DFT results

- Al6Zr10O [P-31m, #162]: DFT-PBEsol D(E) averaged from about 0.4 eV below to about 0.4 eV above E_F 0.882 states/eV per atom
- ordered Hf0.2Ti0.8N [R-3m, #166], Vac_N (q = 0) (site 2 of 3), 40-site supercell: DFT-r2SCAN D(E) averaged from about 0.4 eV below to about 0.4 eV above E_F 0.398 states/eV per atom
- rock-salt TaC, Vac_Ta (q = 0), 32-site supercell: DFT-r2SCAN D(E) averaged from about 0.4 eV below to about 0.4 eV above E_F 0.281 states/eV per atom
- Fe4HfSc [F-43m, #216], Vac_Sc (q = 0), 24-site supercell: DFT-PBEsol D(E) averaged from about 0.4 eV below to about 0.4 eV above E_F 0.934 states/eV per atom, electron spin polarization in an energy window around E_F -2.46 %, total spin moment m_s of the cell 21.36 μ_B, highest spin magnetic moment among all atomic sites 1.691 μ_B
- Ti2ZrO [Cmmm, #65]: WC D(E) averaged from about 0.4 eV below to about 0.4 eV above E_F 0.765 states/eV per atom
- Ni3CoSi8 [Pm-3m, #221], Vac_Si (q = 0), 24-site supercell: MS2 D(E) averaged from about 0.4 eV below to about 0.4 eV above E_F 0.254 states/eV per atom
- WTiMoS6 [P3m1], As substituting for S (site 5 of 6), 16.7% As: DFT-r2SCAN D(E) averaged from about 0.4 eV below to about 0.4 eV above E_F 0.472 states/eV per atom
- ZrAl3 [Fmmm]: PW91 D(E) averaged from about 0.4 eV below to about 0.4 eV above E_F 0.284 states/eV per atom
- W3Ge2Si4 [Fmm2]: DFT-PBEsol D(E) averaged from about 0.4 eV below to about 0.4 eV above E_F 0.173 states/eV per atom
- Ni3IrGeSi3 [Pm, #6], Al_Si (next to 2 Ge, 1 Ir and 5 Ni), 1/12 substitution: DFT-r2SCAN D(E) averaged from about 0.4 eV below to about 0.4 eV above E_F 0.267 states/eV per atom
- Co3NiSi8 [Pm-3m], neutral Co vacancy, 24-atom cell: LAK D(E) averaged from about 0.4 eV below to about 0.4 eV above E_F 0.243 states/eV per atom
- L12 AuAg3 [Pm-3m, #221]: DFT-r2SCAN D(E) averaged from about 0.4 eV below to about 0.4 eV above E_F 0.262 states/eV per atom, Hill-averaged shear modulus G_H 30.18 GPa, polycrystalline Young's modulus (Hill) 83.28 GPa, Γ-point frequency of the computational cell's topmost phonon branch 159.9 cm^-1, mixing energy relative to Ag and Au in the Fm-3m structure -58.19 meV/atom, Poisson's ratio (Voigt–Reuss–Hill average) 0.380
- Ge2SiC [P3m1, #156], P_Si, 1/9 substitution: GFN1-xTB (tight binding) D(E) averaged from about 0.4 eV below to about 0.4 eV above E_F 0.154 states/eV per atom
- monoclinic BiBaO3 [C2/m, #12], N_O (3-fold site), 8.33% N substitution: AM05 D(E) averaged from about 0.4 eV below to about 0.4 eV above E_F 0.190 states/eV per atom
- Nb2CS2, P_S in a sheet, 12.5% P substitution: DFT-r2SCAN D(E) averaged from about 0.4 eV below to about 0.4 eV above E_F 0.278 states/eV per atom
- W2B [I4/mcm, #140], Vac_B (q = 0), 24-site supercell: DFT (LDA) D(E) averaged from about 0.4 eV below to about 0.4 eV above E_F 0.551 states/eV per atom
- WHfO5 [Pm, #6]: revPBE (remark: doubtful: the average over energy may be far from the value at the Fermi level itself, and can even change the other way) D(E) averaged from about 0.4 eV below to about 0.4 eV above E_F 0.021 states/eV per atom
- In2FeS4 [I41/amd, #141], Cl_S, 1/16 substitution: DFT (LDA) D(E) averaged from about 0.4 eV below to about 0.4 eV above E_F 0.423 states/eV per atom, electron spin polarization in an energy window around E_F -94.44 %, total spin moment m_s of the cell 15 μ_B, highest spin magnetic moment among all atomic sites 3.107 μ_B
- NbCr2Ta3C6 [Pmm2, #25]: DFT-PBEsol D(E) averaged from about 0.4 eV below to about 0.4 eV above E_F 0.430 states/eV per atom, electron spin polarization in an energy window around E_F 22.89 %, highest spin magnetic moment among all atomic sites 2.041 μ_B, mixing enthalpy with respect to Pmmm Ta5NbC6 and Pmmm Cr5NbC6 34.48 meV/atom
- Au [Im-3m], neutral H interstitial, 32-atom cell: PBE+D3(BJ) D(E) averaged from about 0.4 eV below to about 0.4 eV above E_F 0.282 states/eV per atom
- GeSi4C [Imm2, #44], Si_Ge (q = 0), 30-site supercell: DFT-r2SCAN D(E) averaged from about 0.4 eV below to about 0.4 eV above E_F 0.051 states/eV per atom
- MoTiS4 [P-6m2, #187], Mo_Ti (q = 0), 24-site supercell: PBE+D3(BJ) D(E) averaged from about 0.4 eV below to about 0.4 eV above E_F 0.340 states/eV per atom
- TaS2, 2D sheet: DFT (LDA) D(E) averaged from about 0.4 eV below to about 0.4 eV above E_F 0.438 states/eV per atom
- ReMoS2Te2 [Imm2, #44]: DFT-r2SCAN D(E) averaged from about 0.4 eV below to about 0.4 eV above E_F 0.385 states/eV per atom
- MoTiN2 [P3m1, #156], Vac_N (q = 0) (site 1 of 4), 32-site supercell: DFT-PBE D(E) averaged from about 0.4 eV below to about 0.4 eV above E_F 0.491 states/eV per atom
- In3NPAs [P3m1, #156], Si_As, 1/9 substitution: DFT (LDA) D(E) averaged from about 0.4 eV below to about 0.4 eV above E_F 0.126 states/eV per atom
- ordered Ta0.5Nb0.5Co3 [Fm-3m, #225]: r2SCAN+rVV10 D(E) averaged from about 0.4 eV below to about 0.4 eV above E_F 0.837 states/eV per atom
- PtTe [R-3m]: DFT (LDA) D(E) averaged from about 0.4 eV below to about 0.4 eV above E_F 0.481 states/eV per atom
- ordered Zr0.4Ti0.6N [R-3m, #166], O_N (next to 6 Ti), 20% O substitution: PBEsol+U D(E) averaged from about 0.4 eV below to about 0.4 eV above E_F 0.447 states/eV per atom
- ordered Sn0.25Si0.25Ge0.5 [R3m, #160], C_Ge (next to 1 Si and 3 Sn), 25% C substitution: DFT (LDA) D(E) averaged from about 0.4 eV below to about 0.4 eV above E_F 0.093 states/eV per atom
- FeCo3 [P4/mmm]: DFT-r2SCAN D(E) averaged from about 0.4 eV below to about 0.4 eV above E_F 0.738 states/eV per atom, electron spin polarization in an energy window around E_F -65.63 %, highest spin magnetic moment among all atomic sites 2.807 μ_B
- Al2Ta3Ti3C4 [P3m1, #156], substitutional vanadium on the Ti site (site 1 of 3), 16.7% V substitution: DFT (LDA) D(E) averaged from about 0.4 eV below to about 0.4 eV above E_F 0.384 states/eV per atom